Simulation summary

Within DFT-r2SCAN, a free-standing 2D crystal of 4Hb-TaS2 (1 layer) is found to have a DOS near E_F (about ±0.2 eV) of 0.511 states/eV per atom. Within r2SCAN+SOC, P on the N site (P_N) (site 2 of 4) in Ga5N4As in R3m (1 in 16) is found to have a DOS near E_F (about ±0.4 eV) of 0.069 states/eV per atom. Bi4SiGeO10 in Cm was studied in MACE-MPA-0 (machine-learned potential), where its G_H equals 41.62 GPa, its isotropic Young's modulus in the Voigt–Reuss–Hill (VRH) scheme equals 101.1 GPa, its highest Γ-point phonon frequency of the simulation cell equals 889.6 cm⁻¹, its formation energy referenced to the Cmc21 phases of Bi2SiO5 and Bi2GeO5 equals 2.348 meV atom⁻¹, its isotropic Poisson ratio (VRH) equals 0.215 and its polycrystalline longitudinal sound velocity equals 3.880 km/s. NaLiMnBr4 in I-4 was studied in DFT-HSE06, where its average volume per atom equals 34 A^3/atom. B substituting for N (site 1 of 2) in IrN2 in P21/c (1 in 24) was studied in DFT-HSE06 (remark: doubtful: the cell isn't fully relaxed), where its substitution energy equals 0.2 eV. Within DFT-r2SCAN, the (11-20) surface of VPd2Au in R3m (5.5 Å film) (remark: doubtful) is found to have a theoretical electronic band gap of 0.0 eV. Within DFT-PBEsol, YGaCO in C2/m is found to have a hole eff. mass (directional harmonic avg.) of 0.290 mₑ. The (0001) surface of Lu2O3 in R-3c (9.8 Å film) was studied in HSE03, where its ionization energy equals 4.2 eV.